Calculated properties

Crystal  System  Method  Remark  Result
amorphous In-Ga-Zn oxide (In:Ga:Zn = 2:3:1)  O atom (neighbours Ga at 1.86 Å (which has 4 O), Ga at 1.95 Å (5 O), In at 2.13 Å (4 O); 3.25 Å from the defect) at an O vacancy holding one H (charge 0; as H on metal; the missing O was bonded to 2 In and 2 Ga; nearest metals Ga at 2.0 Å, Ga at 2.0 Å, In at 2.5 Å, In at 2.5 Å and In at 3.5 Å)  HSE06 on r2SCAN geometries  a learned potential made the glass; this form is never the stable one in HSE06  l = 0 component of the spin population in the atom's PAW augmentation sphere 0.006 electrons; p-projected spin density integrated over the atomic PAW sphere 0.042 electrons
amorphous In-Ga-O with In:Ga = 1:5  Ga atom (neighbours O at 1.79, 1.88 and 1.90 Å; nearest metal Ga at 2.96 Å; 2.49 Å from the defect) with the most spin in its sphere at an O vacancy holding one H (charge 0; as H on metal; the missing O was bonded to 4 Ga; nearest metals Ga at 1.9 Å, Ga at 2.1 Å, Ga at 2.5 Å, Ga at 2.5 Å and Ga at 2.6 Å)  r2SCAN  a learned potential made the glass; it may ionize in a larger cell; this form is never the stable one in HSE06  l = 0 component of the spin population in the atom's PAW augmentation sphere 0.128 electrons; p-projected spin density integrated over the atomic PAW sphere 0.116 electrons; on-site d spin population (PAW sphere) 0.009 electrons
amorphous phase of In-Ga-Zn-O with 1:2:1 cation stoichiometry  In atom (neighbours O at 2.05, 2.07, 2.07 and 2.14 Å; nearest metal Zn at 3.00 Å; 3.61 Å from the defect) at an O vacancy holding one H (charge 0; as H on metal; the missing O was bonded to 1 In and 2 Ga; nearest metals Ga at 1.8 Å, Ga at 2.3 Å, Ga at 3.1 Å, In at 3.4 Å and Ga at 3.5 Å)  LAK on r2SCAN geometries  a learned potential made the glass; this form is never the stable one in HSE06  l = 0 component of the spin population in the atom's PAW augmentation sphere 0.001 electrons; p-projected spin density integrated over the atomic PAW sphere 0.000 electrons; on-site d spin population (PAW sphere) 0.000 electrons
amorphous Ga-Zn oxide (Ga:Zn = 5:1)  Ga atom (neighbours O at 1.86, 1.92, 1.92, 1.94 and 2.03 Å; nearest metal Ga at 2.83 Å; 7.41 Å from the defect) at an O vacancy (charge +1; the missing O was bonded to 4 Ga; nearest metals Ga at 1.8 Å, Ga at 2.0 Å, Ga at 2.2 Å, Ga at 2.4 Å and Ga at 3.0 Å)  HSE06 on r2SCAN geometries  a learned potential made the glass; this form is never the stable one in HSE06  l = 0 component of the spin population in the atom's PAW augmentation sphere 0.003 electrons; p-projected spin density integrated over the atomic PAW sphere 0.002 electrons; on-site d spin population (PAW sphere) 0.001 electrons
amorphous phase of In-Ga-Zn-O with 5:1:6 cation stoichiometry  O atom (neighbours Ga at 1.87 Å (which has 3 O), Zn at 1.92 Å (4 O), Zn at 2.04 Å (5 O), In at 2.43 Å (6 O); 2.78 Å from the defect) at an O vacancy holding one H (charge 0; as H on metal; the missing O was bonded to 1 In, 1 Ga and 1 Zn; nearest metals Zn at 1.7 Å, Ga at 1.8 Å, In at 2.3 Å, Zn at 3.4 Å and Zn at 3.5 Å)  LAK on r2SCAN geometries  a learned potential made the glass; it may ionize in a larger cell; this form is never the stable one in HSE06  l = 0 component of the spin population in the atom's PAW augmentation sphere 0.004 electrons; p-projected spin density integrated over the atomic PAW sphere 0.058 electrons
InGaZnO4 (amorphous)  Ga atom (neighbours O at 1.81, 1.81, 1.84 and 1.87 Å; nearest metal Zn at 2.98 Å; 5.05 Å from the defect) at an O vacancy holding one H (charge 0; as H on metal; the missing O was bonded to 1 In, 1 Ga and 2 Zn; nearest metals Ga at 2.0 Å, Zn at 2.2 Å, In at 2.3 Å, Zn at 2.4 Å and In at 3.5 Å)  r2SCAN  a learned potential made the glass; it may ionize in a larger cell; this form is never the stable one in HSE06  l = 0 component of the spin population in the atom's PAW augmentation sphere 0.005 electrons; p-projected spin density integrated over the atomic PAW sphere 0.003 electrons; on-site d spin population (PAW sphere) 0.001 electrons
amorphous In-Ga oxide (In:Ga = 2:1)  In atom (neighbours O at 2.06, 2.25, 2.27, 2.43 and 2.48 Å; H at 2.16 Å; nearest metal Ga at 2.99 Å; 1.9 Å from the defect) with the most spin in its sphere at an O vacancy with one H 2.7 Å away (charge 0; as H on metal; the missing O was bonded to 2 In and 2 Ga; the metals nearest to the vacant site are In at 1.9 Å, Ga at 2.1 Å, In at 2.2 Å, Ga at 2.5 Å and Ga at 3.6 Å)  HSE06 on r2SCAN geometries  a learned potential made the glass; this form is never the stable one in HSE06  l = 0 component of the spin population in the atom's PAW augmentation sphere 0.116 electrons; p-projected spin density integrated over the atomic PAW sphere 0.061 electrons; on-site d spin population (PAW sphere) 0.007 electrons
amorphous In-Zn oxide (In:Zn = 2:1)  In atom (neighbours O at 2.10, 2.11, 2.21, 2.25 and 2.35 Å; nearest metal Zn at 3.09 Å; 2.03 Å from the defect) at an O vacancy with one H 3.6 Å away (charge 0; as H on metal; the missing O was bonded to 3 In; the metals nearest to the vacant site are In at 2.0 Å, In at 2.0 Å, In at 2.7 Å, In at 3.4 Å and In at 3.5 Å)  HSE06 on r2SCAN geometries  a learned potential made the glass; it may ionize in a larger cell; this form is never the stable one in HSE06  l = 0 component of the spin population in the atom's PAW augmentation sphere 0.027 electrons; p-projected spin density integrated over the atomic PAW sphere 0.021 electrons; on-site d spin population (PAW sphere) 0.007 electrons